Task: estimate the TM result for IrCsSe2 (R3m).
Answer: E_f -0.61 eV per atom

Q: What does GGA-PBEsol give for K3LaY2Te6 (C2/m)?
A: The E_f is -1.41 eV per atom.